Formula; Space group; Case; Theory; Remark; Result
Tl2PdAs2Se5; C2/c; temperature: 300; Boltzmann equation in r2SCAN+rVV10; -; "r²SCAN+rVV10 κl,avg at T = 300 K 0.48 W m⁻¹ K⁻¹; smallest principal value of the lattice thermal conductivity tensor at 300 K from the Boltzmann transport equation with r²SCAN 0.37 W m⁻¹ K⁻¹; r2SCAN Boltzmann-transport lattice thermal conductivity anisotropy (highest/lowest direction) at 300 K 1.63; ⟨Γ/ω⟩ (phonon BTE, r2SCAN, 300 K) 4.46 %; r2SCAN BTE coherent share of κ_lat at 300 K 29.04 %"
BaMg2Bi2; P-3m1, trigonal; temperature: 300; Boltzmann equation in r2SCAN+rVV10; -; "r²SCAN+rVV10 κl,avg at T = 300 K 7.18 W m⁻¹ K⁻¹; smallest principal value of the lattice thermal conductivity tensor at 300 K from the Boltzmann transport equation with r²SCAN 6.76 W m⁻¹ K⁻¹; r2SCAN Boltzmann-transport lattice thermal conductivity anisotropy (highest/lowest direction) at 300 K 1.09; ⟨Γ/ω⟩ (phonon BTE, r2SCAN, 300 K) 0.70 %; r2SCAN BTE coherent share of κ_lat at 300 K 1.00 %"
Tb4CoFeAlCrO12; P-1; temperature: 300; Boltzmann equation in r2SCAN+rVV10; without scattering by spins; "r²SCAN+rVV10 κl,avg at T = 300 K 7.9 W m⁻¹ K⁻¹; smallest principal value of the lattice thermal conductivity tensor at 300 K from the Boltzmann transport equation with r²SCAN 7.49 W m⁻¹ K⁻¹; r2SCAN Boltzmann-transport lattice thermal conductivity anisotropy (highest/lowest direction) at 300 K 1.11"
Ga3AsSe3; R3m, rhombohedral; temperature: 300; Boltzmann equation in r2SCAN+rVV10; -; "r²SCAN+rVV10 κl,avg at T = 300 K 9.9 W m⁻¹ K⁻¹; smallest principal value of the lattice thermal conductivity tensor at 300 K from the Boltzmann transport equation with r²SCAN 9.56 W m⁻¹ K⁻¹; r2SCAN Boltzmann-transport lattice thermal conductivity anisotropy (highest/lowest direction) at 300 K 1.12; ⟨Γ/ω⟩ (phonon BTE, r2SCAN, 300 K) 0.68 %; r2SCAN BTE coherent share of κ_lat at 300 K 1.11 %"
Cs2NaInSb2; Ibam; temperature: 300; Boltzmann equation in r2SCAN+rVV10; -; "r²SCAN+rVV10 κl,avg at T = 300 K 1.19 W m⁻¹ K⁻¹; smallest principal value of the lattice thermal conductivity tensor at 300 K from the Boltzmann transport equation with r²SCAN 0.61 W m⁻¹ K⁻¹; r2SCAN Boltzmann-transport lattice thermal conductivity anisotropy (highest/lowest direction) at 300 K 2.79; ⟨Γ/ω⟩ (phonon BTE, r2SCAN, 300 K) 2.00 %; r2SCAN BTE coherent share of κ_lat at 300 K 5.00 %"
AgAuGa2Te4; I-4, tetragonal; temperature: 300; Boltzmann equation in r2SCAN+rVV10; -; "r²SCAN+rVV10 κl,avg at T = 300 K 0.55 W m⁻¹ K⁻¹; smallest principal value of the lattice thermal conductivity tensor at 300 K from the Boltzmann transport equation with r²SCAN 0.50 W m⁻¹ K⁻¹; r2SCAN Boltzmann-transport lattice thermal conductivity anisotropy (highest/lowest direction) at 300 K 1.15; ⟨Γ/ω⟩ (phonon BTE, r2SCAN, 300 K) 6.43 %; r2SCAN BTE coherent share of κ_lat at 300 K 18.41 %"
ZnInGeAs3; C222_1, orthorhombic; temperature: 300; Boltzmann equation in r2SCAN+rVV10; -; "r²SCAN+rVV10 κl,avg at T = 300 K 12.3 W m⁻¹ K⁻¹; smallest principal value of the lattice thermal conductivity tensor at 300 K from the Boltzmann transport equation with r²SCAN 10.47 W m⁻¹ K⁻¹; r2SCAN Boltzmann-transport lattice thermal conductivity anisotropy (highest/lowest direction) at 300 K 1.27; ⟨Γ/ω⟩ (phonon BTE, r2SCAN, 300 K) 0.90 %; r2SCAN BTE coherent share of κ_lat at 300 K 1.00 %"
ZnSnN2; P-4m2, tetragonal; temperature: 300; Boltzmann equation in r2SCAN+rVV10; -; "r²SCAN+rVV10 κl,avg at T = 300 K 66.2 W m⁻¹ K⁻¹; smallest principal value of the lattice thermal conductivity tensor at 300 K from the Boltzmann transport equation with r²SCAN 57.49 W m⁻¹ K⁻¹; r2SCAN Boltzmann-transport lattice thermal conductivity anisotropy (highest/lowest direction) at 300 K 1.23; ⟨Γ/ω⟩ (phonon BTE, r2SCAN, 300 K) 0.34 %; r2SCAN BTE coherent share of κ_lat at 300 K 0.12 %"
Zn2SnGeN4; I-42m, tetragonal; temperature: 300; Boltzmann equation in r2SCAN+rVV10; -; "r²SCAN+rVV10 κl,avg at T = 300 K 50.8 W m⁻¹ K⁻¹; smallest principal value of the lattice thermal conductivity tensor at 300 K from the Boltzmann transport equation with r²SCAN 48.07 W m⁻¹ K⁻¹; r2SCAN Boltzmann-transport lattice thermal conductivity anisotropy (highest/lowest direction) at 300 K 1.09; ⟨Γ/ω⟩ (phonon BTE, r2SCAN, 300 K) 0.42 %; r2SCAN BTE coherent share of κ_lat at 300 K 0.34 %"
Cs2ZnGeTe4; C2/c, monoclinic; temperature: 300; Boltzmann equation in r2SCAN+rVV10; -; "r²SCAN+rVV10 κl,avg at T = 300 K 0.31 W m⁻¹ K⁻¹; smallest principal value of the lattice thermal conductivity tensor at 300 K from the Boltzmann transport equation with r²SCAN 0.21 W m⁻¹ K⁻¹; r2SCAN Boltzmann-transport lattice thermal conductivity anisotropy (highest/lowest direction) at 300 K 1.80; ⟨Γ/ω⟩ (phonon BTE, r2SCAN, 300 K) 4.53 %; r2SCAN BTE coherent share of κ_lat at 300 K 41.29 %"
InGa2P3; I-4m2; temperature: 300; Boltzmann equation in r2SCAN+rVV10; -; "r²SCAN+rVV10 κl,avg at T = 300 K 48.2 W m⁻¹ K⁻¹; smallest principal value of the lattice thermal conductivity tensor at 300 K from the Boltzmann transport equation with r²SCAN 34.59 W m⁻¹ K⁻¹; r2SCAN Boltzmann-transport lattice thermal conductivity anisotropy (highest/lowest direction) at 300 K 1.59; ⟨Γ/ω⟩ (phonon BTE, r2SCAN, 300 K) 0.36 %; r2SCAN BTE coherent share of κ_lat at 300 K 0.11 %"
Cs3TaTe4; Pnma, orthorhombic; temperature: 300; Boltzmann equation in r2SCAN+rVV10; -; "r²SCAN+rVV10 κl,avg at T = 300 K 0.17 W m⁻¹ K⁻¹; smallest principal value of the lattice thermal conductivity tensor at 300 K from the Boltzmann transport equation with r²SCAN 0.15 W m⁻¹ K⁻¹; r2SCAN Boltzmann-transport lattice thermal conductivity anisotropy (highest/lowest direction) at 300 K 1.16; ⟨Γ/ω⟩ (phonon BTE, r2SCAN, 300 K) 7.20 %; r2SCAN BTE coherent share of κ_lat at 300 K 60.00 %"
LiGa2AsSe2; I-4m2, tetragonal; temperature: 300; Boltzmann equation in r2SCAN+rVV10; -; "r²SCAN+rVV10 κl,avg at T = 300 K 17.8 W m⁻¹ K⁻¹; smallest principal value of the lattice thermal conductivity tensor at 300 K from the Boltzmann transport equation with r²SCAN 8.57 W m⁻¹ K⁻¹; r2SCAN Boltzmann-transport lattice thermal conductivity anisotropy (highest/lowest direction) at 300 K 2.62; ⟨Γ/ω⟩ (phonon BTE, r2SCAN, 300 K) 0.86 %; r2SCAN BTE coherent share of κ_lat at 300 K 0.34 %"
MgIn2SnP4; I-42m, tetragonal; temperature: 300; Boltzmann equation in r2SCAN+rVV10; -; "r²SCAN+rVV10 κl,avg at T = 300 K 25.1 W m⁻¹ K⁻¹; smallest principal value of the lattice thermal conductivity tensor at 300 K from the Boltzmann transport equation with r²SCAN 25.02 W m⁻¹ K⁻¹; r2SCAN Boltzmann-transport lattice thermal conductivity anisotropy (highest/lowest direction) at 300 K 1.01; ⟨Γ/ω⟩ (phonon BTE, r2SCAN, 300 K) 0.40 %; r2SCAN BTE coherent share of κ_lat at 300 K 0.27 %"
GaAl3Sb4; I-42m, tetragonal; temperature: 300; Boltzmann equation in r2SCAN+rVV10; -; "r²SCAN+rVV10 κl,avg at T = 300 K 40.6 W m⁻¹ K⁻¹; smallest principal value of the lattice thermal conductivity tensor at 300 K from the Boltzmann transport equation with r²SCAN 39.38 W m⁻¹ K⁻¹; r2SCAN Boltzmann-transport lattice thermal conductivity anisotropy (highest/lowest direction) at 300 K 1.05; ⟨Γ/ω⟩ (phonon BTE, r2SCAN, 300 K) 0.35 %; r2SCAN BTE coherent share of κ_lat at 300 K 0.25 %"
Be4PoTe3; P-43m; temperature: 300; Boltzmann equation in r2SCAN+rVV10; -; "r²SCAN+rVV10 κl,avg at T = 300 K 41.7 W m⁻¹ K⁻¹; smallest principal value of the lattice thermal conductivity tensor at 300 K from the Boltzmann transport equation with r²SCAN 41.70 W m⁻¹ K⁻¹; r2SCAN Boltzmann-transport lattice thermal conductivity anisotropy (highest/lowest direction) at 300 K 1.00; ⟨Γ/ω⟩ (phonon BTE, r2SCAN, 300 K) 0.29 %; r2SCAN BTE coherent share of κ_lat at 300 K 0.50 %"